r2SCAN ΔSCF on r2SCAN+rVV10 geometries run on bare Si(100), with buckled dimers (p(2×2)), O atom (in C6H15O3Si; bonded to C and Si, and to Si of the surface) of reacted Si(OEt)4 (split into C6H15O3Si (on Si) and C2H5O (on Si)), coverage 0.85 per nm² (remark: not checked against measurements; other products may be lower) finished: O 1s core-level shift relative to O bonded to C and Si in gas-phase TEOS = 1.61 eV, initial-state part of the O 1s shift (relative to O bonded to C and Si in gaseous Si(OEt)4) = 3.82 eV, final-state (screening) part of the O 1s shift (relative to O bonded to C and Si in gaseous Si(OEt)4) = -2.21 eV
r2SCAN ΔSCF run on hexagonal La2O3 (P-3m1), C on O's site, charge -2, on the O site with 6 La at 2.73 Å, atom: O with 4 La at 2.33 to 2.39 Å, 3.2 Å from the defect (remark: such values missed their lab check) finished: O 1s XPS chemical shift vs. the equivalent site in the defect-free crystal = -0.34 eV, O 1s XPS chemical shift vs. the mean of all oxygen sites in the defect-free crystal = -0.21 eV, initial-state contribution to the O 1s core-level shift relative to the same site in the perfect crystal = -0.29 eV, ΔEB(O 1s) due to final-state effects (vs. the same site in the pristine host) = -0.05 eV
HSE06 ΔSCF on r2SCAN geometries run on α-alumina, H_i-Vac_O pair, charge +1, atom: O with 4 Al at 1.87 to 1.96 Å, 2.5 Å from the defect (remark: such values missed their lab check; the H fills the vacancy) finished: ΔEB(O 1s) relative to the perfect crystal = 0.60 eV
LAK ΔSCF on r2SCAN geometries run on amorphous Al2O3 layer contacted on both sides by W(110), O atom (bonded to 3 Al at 1.78 to 1.88 Å; 5.2 Å into the amorphous Al2O3 from the electrode's outer plane) in a stack (remark: atoms' shifts narrowly missed their lab check; one small model of the interface; the stack has a lower, rebuilt form; the shift's zero is unsure by a few tenths of an eV) finished: O 1s core-level shift with respect to the mean binding energy in a-Al2O3 3–5.5 Å from the metal = 0.67 eV
PBEsol ΔSCF on HSE06 geometries run on atomistic model 2 of SiO2 on the (001) surface of silicon, O atom (bonded to 2 Si at 1.59 Å with an angle of 163°; 3.6 Å from the defect's centre; 3.9 Å into the amorphous SiO2 from the interface) at an O vacancy (charge 0; 2.5 Å into the amorphous SiO2 from the interface) in a stack (remark: atoms' shifts narrowly missed their lab check; one small model of the interface) finished: EB − ⟨EB⟩ for O 1s (average taken inside the amorphous SiO2 without the defect) = -0.20 eV, O 1s initial-state shift with respect to the average binding energy in the interior of the amorphous SiO2 without the defect = -0.17 eV, final-state shift ΔEFS(O 1s) vs. the mean line inside a-SiO2 without the defect = -0.03 eV
r2SCAN ΔSCF on r2SCAN+rVV10 geometries run on pristine W(110), O atom (bonded to C, and to 2 W of the surface) of intact adsorbed EtCOOH, coverage 0.88 per nm² (remark: not checked against measurements) finished: core-level O 1s binding-energy shift (relative to O bonded to C in gaseous EtCOOH, after adding the adsorbate-free surface's work function) = -1.59 eV, initial-state part of the O 1s shift (relative to O bonded to C in gaseous EtCOOH, after adding the adsorbate-free surface's work function) = 2.47 eV, final-state (screening) part of the O 1s shift (relative to O bonded to C in gaseous EtCOOH, after adding the adsorbate-free surface's work function) = -4.06 eV
HSE06 ΔSCF on HSE06+D3(BJ) geometries run on amorphous Al2O3 on the (001) surface of SnO, O atom (bonded to 4 Sn at 2.19 to 2.25 Å; 2.9 Å into the SnO from the interface) in a stack (remark: atoms' shifts narrowly missed their lab check; one small model of the interface) finished: O 1s chemical shift from the average binding energy in the bulk-like region of the SnO = -0.11 eV
HSE06 ΔSCF on r2SCAN+rVV10 geometries run on (101) face of alpha-cristobalite SiO2 carrying 4.9 hydroxyls per square nanometre as single silanols, O atom (in C6H20HfN3O3Sn; bonded to H and Sn; accepting an H bond from O) of the adsorbed product of the step Sn-O-H* + Hf(NMe2)4 → Sn-O-Hf(NMe2)3* + HNMe2 (earlier: SnCl4 binds at O-H and loses Cl as HCl, then H2O replaces the grafted group's Cl with OH, releasing HCl (three times)), coverage 0.61 per nm² (remark: not checked against measurements; the product may have lower forms) finished: O 1s XPS peak shift in binding energy, referenced to O with 2 bonded H neighbours in H2O vapour = -2.21 eV
r2SCAN ΔSCF on HSE06 geometries run on m-HfO2(001) on a-SiO2, O atom (bonded to 2 Hf at 1.92 to 1.94 Å with an angle of 154°; 0.6 Å into the monoclinic HfO2 from the interface) in a stack (remark: atoms' shifts narrowly missed their lab check; one small model of the interface) finished: ΔBE of O 1s (reference: mean line inside monoclinic HfO2) = -0.64 eV
PBEsol ΔSCF on HSE06 geometries run on SiO2 on the {0001} faces of 4H-SiC, O atom (bonded to 1 C at 1.45 Å and 1 Si at 1.69 Å with an angle of 118°; 4.1 Å from the defect's centre; 0.5 Å into the amorphous SiO2 from the interface at the C face (000-1) of 4H-SiC) at an O vacancy (charge +2; 1.7 Å into the amorphous SiO2 from the interface at the C face (000-1) of 4H-SiC) in a stack (remark: atoms' shifts narrowly missed their lab check; one small model of the interface) finished: EB − ⟨EB⟩ for O 1s (average taken inside the amorphous SiO2 without the defect) = 0.34 eV, O 1s initial-state shift with respect to the average binding energy in the interior of the amorphous SiO2 without the defect = 1.61 eV, final-state shift ΔEFS(O 1s) vs. the mean line inside a-SiO2 without the defect = -1.27 eV
r2SCAN ΔSCF run on amorphous ternary oxide containing gallium and zinc in a mole ratio of 5 to 1, O atom (neighbours Ga at 1.88 Å (which has 4 O), Ga at 1.98 Å (4 O), Ga at 2.05 Å (5 O), Zn at 2.15 Å (4 O); 3.74 Å from the defect) at an O vacancy holding one H (charge -1; as H on metal; the missing O was bonded to 3 Ga; nearest metals Ga at 1.3 Å, Ga at 2.0 Å, Ga at 2.4 Å, Ga at 3.0 Å and Ga at 3.5 Å) (remark: not checked against measurements; a learned potential made the glass; metals trap two of the electrons, and in HSE06 such forms are almost never as stable as charge +1; without the cell's charged background, about 0.2 eV higher per unit of positive charge) finished: ΔBE(O 1s) relative to the O mean in the defect-free film = 0.27 eV
HSE06 ΔSCF on r2SCAN geometries run on In-Ga-Zn oxide (amorphous, 2:2:1 metal atomic ratio), O atom (neighbours Zn at 1.91 Å (which has 4 O), Ga at 2.00 Å (5 O), Zn at 2.06 Å (5 O), In at 2.18 Å (5 O); 2.69 Å from the defect) at interstitial H (charge -1; as H on metal; nearest metals In at 1.9 Å, In at 1.9 Å, Zn at 3.0 Å, Ga at 3.3 Å and In at 3.4 Å) (remark: not checked against measurements; a learned potential made the glass; usually not the lowest form at this charge; without the cell's charged background, about 0.2 eV higher per unit of positive charge) finished: ΔBE(O 1s) relative to the O mean in the defect-free film = -0.29 eV
LAK ΔSCF on r2SCAN geometries run on In-Ga-Zn oxide (amorphous, 3:1:2 metal atomic ratio), O atom (neighbours Zn at 1.89 Å (which has 5 O), Ga at 2.01 Å (5 O), In at 2.13 Å (5 O), Ga at 2.13 Å (5 O); 3.83 Å from the defect) at an O vacancy holding two H (charge 0; as two H on metals; the missing O was bonded to 2 In and 1 Ga; nearest metals In at 1.8 Å, Ga at 2.1 Å, In at 2.4 Å, Ga at 3.1 Å and Zn at 3.4 Å) (remark: not checked against measurements; a learned potential made the glass; includes a lasting rearrangement of the glass) finished: ΔBE(O 1s) relative to the O mean in the defect-free film = 0.19 eV
PBEsol ΔSCF on HSE06 geometries run on a-Al2O3/a-In3GaZn2O8 stack, O atom (bonded to 1 H at 1.02 Å and 2 Al at 1.75 to 1.81 Å; bonded to the added H; 3.6 Å into the amorphous Al2O3 from the interface) at interstitial H (charge +1; 4.1 Å into the amorphous Al2O3 from the interface) in a stack (remark: atoms' shifts narrowly missed their lab check; one small model of the interface; includes a wider rearrangement of the stack) finished: O 1s core-level shift relative to the same atom in the defect-free structure = 1.52 eV, initial-state contribution to the O 1s core-level shift relative to the same atom without the defect = 1.24 eV, final-state term of ΔEB(O 1s) relative to the same atom in the defect-free model = 0.28 eV
r2SCAN ΔSCF run on monoclinic hafnium oxide (No. 14), Vac_O-Mg_Hf pair, charge 0, on the O site with 3 Hf at 2.04 to 2.14 Å, atom: O with 2 Hf at 2.01 to 2.09 Å and 1 Mg at 2.05 Å, 2.1 Å from the defect (remark: such values missed their lab check) finished: O 1s XPS chemical shift vs. the equivalent site in the defect-free crystal = -0.57 eV, O 1s XPS chemical shift vs. the mean of all oxygen sites in the defect-free crystal = -0.82 eV, initial-state contribution to the O 1s core-level shift relative to the same site in the perfect crystal = -0.58 eV, ΔEB(O 1s) due to final-state effects (vs. the same site in the pristine host) = 0.01 eV
r2SCAN ΔSCF on HSE06 geometries run on a-Al2O3/a-InGaZnO4 stack, O atom (bonded to 3 Al at 1.73 to 1.94 Å; 2.5 Å from the defect's centre; 5.1 Å into the amorphous Al2O3 from the interface) at an O vacancy (charge +2; 5.1 Å into the amorphous Al2O3 from the interface) in a stack (remark: atoms' shifts narrowly missed their lab check; one small model of the interface; includes a wider rearrangement of the stack; the band offset between the layers probably has the wrong sign) finished: EB − ⟨EB⟩ for O 1s (average taken inside the amorphous InGaZnO4 without the defect) = 0.89 eV
r2SCAN ΔSCF run on In-Ga-Zn oxide (amorphous, 4:1:1 metal atomic ratio), O atom (neighbours Ga at 1.86 Å (which has 4 O), Zn at 2.12 Å (4 O), In at 2.16 Å (5 O), Zn at 2.18 Å (4 O); 2.54 Å from the defect) at an O vacancy (charge +2; the missing O was bonded to 1 In, 1 Ga and 2 Zn; nearest metals In at 2.3 Å, Zn at 2.4 Å, Zn at 2.5 Å, Ga at 3.1 Å and Zn at 3.2 Å) (remark: not checked against measurements; a learned potential made the glass; includes a lasting rearrangement of the glass; without the cell's charged background, about 0.2 eV higher per unit of positive charge) finished: ΔBE(O 1s) relative to the O mean in the defect-free film = 0.82 eV
HSE06 ΔSCF on r2SCAN geometries run on zincblende gallium arsenide, O_As-B_Ga pair, charge +1, atom: O with 1 B at 1.32 Å and 1 Ga at 1.99 Å, part of the defect (remark: such values missed their lab check; one k-point can split like atoms by about 0.3 eV) finished: O 1s core-level shift with respect to O_As in the +1 charge state = 0.30 eV
PBEsol ΔSCF on HSE06 geometries run on o-Hf0.5Zr0.5O2(100)/a-Al2O3 heterostructure, O atom (bonded to 3 Al at 1.76 to 2.01 Å; 1.3 Å into the amorphous Al2O3 from the interface) in a stack (remark: atoms' shifts narrowly missed their lab check; one small model of the interface; the alloy is an ordered stand-in; includes this model's interface dipole) finished: O 1s core-level shift relative to the mean binding energy inside orthorhombic Hf0.5Zr0.5O2 = 1.00 eV, initial-state part of the O 1s shift (relative to the mean line inside the orthorhombic Hf0.5Zr0.5O2) = 0.11 eV, final-state (screening) part of the O 1s shift (relative to the mean line inside the orthorhombic Hf0.5Zr0.5O2) = 0.89 eV
HSE06 ΔSCF on r2SCAN geometries run on amorphous ternary oxide containing gallium and zinc in a mole ratio of 1 to 5, hydroxyl's O at interstitial H (charge +1) (remark: a learned potential made the glass; without the cell's charged background, about 0.2 eV higher per unit of positive charge; some sites include a lasting rearrangement of the glass) finished: mean shift in O 1s core-electron binding energy (ΔCEBE) across 8 sites, measured from the oxygen average in the defect-free film = 1.60 eV, O 1s core-level binding energy shift relative to the O average in the defect-free film (minimum over 8 sites) = 1.07 eV, O 1s binding energy minus its mean over O atoms in the defect-free film, highest of 8 sites = 2.10 eV
PBEsol ΔSCF on HSE06 geometries run on Al2O3-on-Al0.25Ga0.75N heterostructure with (0001) substrate orientation, O atom (bonded to 3 Al at 1.72 to 1.93 Å; 3.0 Å from the defect's centre; 5.4 Å into the amorphous Al2O3 from the interface at the Ga face (0001) of Al0.25Ga0.75N) at an O vacancy (charge +2; 4.8 Å into the amorphous Al2O3 from the interface at the Ga face (0001) of Al0.25Ga0.75N) in a stack (remark: atoms' shifts narrowly missed their lab check; one small model of the interface; the glass has partly ordered; includes a wider rearrangement of the stack) finished: EB − ⟨EB⟩ for O 1s (average taken inside the amorphous Al2O3 without the defect) = 1.59 eV, O 1s initial-state shift with respect to the average binding energy in the interior of the amorphous Al2O3 without the defect = 1.47 eV, final-state shift ΔEFS(O 1s) vs. the mean line inside a-Al2O3 without the defect = 0.12 eV
PBEsol ΔSCF on r2SCAN geometries run on wurtzite gallium nitride (No. 186), F_i-O_N pair, charge 0, atom: O with 3 Ga at 1.86 to 1.96 Å and 1 F at 2.22 Å, part of the defect (remark: such values missed their lab check) finished: O 1s core-level shift with respect to O_N in the +1 charge state = -1.43 eV
LAK ΔSCF on r2SCAN geometries run on low-density a-InGaZnO4 (ρ = 5.53 g/cm³), O atom (neighbours Zn at 1.96 Å (which has 4 O), Zn at 2.14 Å (4 O), In at 2.14 Å (6 O), In at 2.21 Å (3 O); 2.95 Å from the defect) at an O vacancy (charge 0; the missing O was bonded to 2 In and 1 Zn; nearest metals In at 1.6 Å, In at 1.9 Å, Zn at 3.4 Å, Zn at 3.4 Å and Zn at 3.5 Å) (remark: not checked against measurements; a learned potential made the glass) finished: ΔBE(O 1s) relative to the O mean in the defect-free film = -0.12 eV
r2SCAN ΔSCF on HSE06 geometries run on SiO2 on strained Si0.75Ge0.25(001) lattice-matched in plane to Si, O atom (bonded to 2 Si at 1.62 to 1.64 Å with an angle of 133°; 3.4 Å from the defect's centre; 3.0 Å into the amorphous SiO2 from the interface) at an O vacancy (charge 0; 0.7 Å into the amorphous SiO2 from the interface) in a stack (remark: atoms' shifts narrowly missed their lab check; one small model of the interface; the alloy is an ordered stand-in) finished: EB − ⟨EB⟩ for O 1s (average taken inside the amorphous SiO2 without the defect) = -0.19 eV